Computed values

Q: What does r2SCAN give for Co₃Ni₄ [I4/mmm]?
A: The ρλ figure of merit along the worst transport axis is 8.92 ×10⁻¹⁶ Ω m² and the spin polarization of the current is 49 %.

Q: What does r2SCAN give for BaAu₅Ga₃ [Cmcm]?
A: The ρλ figure of merit along the worst transport axis is 28.1 ×10⁻¹⁶ Ω m².